DFT results

r2SCAN with spin-orbit coupling in second variation run on Fe₆C in P3̄1m finished: orbital moment of the most magnetic atom in r2SCAN = 0.065 μB
r2SCAN+rVV10 run on Ag₃Ga₂P₃ in P1 finished: density = 6.04 g/cm³, energy above competing phases = 74 meV/atom, cohesive energy = 3.47 eV/atom, states at Fermi level = 0.15 per eV per atom